Simulation summary

Crystal & Symmetry & Theory & Elastic shear modulus [GPa] & Elastic modulus (E) [GPa] & Poisson's ratio ν & Calculated density [g cm⁻³] & B [GPa] & Universal anisotropy factor A$_{U}$ & expt. \\
\hline
SrVF$_{5}$ & No. 15 & r2SCAN+U & 25.0 & 67.1 & 0.34 & 3.44 & 70.2 & 8.1 & - \\
Ca$_{2}$UO$_{5}$ & No. 14 & r2SCAN & 36.1 & 96.7 & 0.34 & 5.67 & 99.0 & 1.3 & density = 5.55 g/cm³ (294.65 K) \\
Sr$_{2}$InHfO$_{6}$ & No. 14 & r2SCAN & 58.7 & 154 & 0.31 & 6.74 & 137 & 0.14 & - \\
YCuIn3 & I4mm & r2SCAN & 36.5 & 94.0 & 0.29 & 7.30 & 73.6 & 0.02 & - \\
Ruddlesden–Popper NaNdTiO$_{4}$ & No. 129 & r2SCAN & 57.4 & 150 & 0.30 & 5.14 & 125 & 0.51 & - \\
Au$_{5}$GeSb$_{4}$ & No. 139 & r2SCAN & 20.1 & 56.2 & 0.40 & 11.4 & 91.9 & 9.6 & - \\
La6Rh3Au & P21/m & r2SCAN & 13.0 & 35.6 & 0.37 & 7.49 & 43.5 & 1.2 & - \\
AuSn$_{4}$Sb$_{5}$ & No. 139 & r2SCAN+rVV10 & 27.0 & 71.1 & 0.32 & 7.81 & 64.8 & 2.9 & - \\
ZrVZn$_{4}$ & No. 216 & r2SCAN & 70.0 & 175 & 0.25 & 7.30 & 116 & 0.00 & - \\
Cu$_{3}$Zn$_{7}$ & No. 12 & r2SCAN & 39.1 & 106 & 0.35 & 8.31 & 120 & 5.7 & - \\
Mg$_{3}$SeO$_{6}$ & No. 148 & r2SCAN & 89.2 & 223 & 0.25 & 4.04 & 147 & 0.31 & - \\
Cu4CdZnSn2S8 & P-42m & r2SCAN & 28.3 & 75.2 & 0.33 & 4.69 & 74.4 & 0.92 & - \\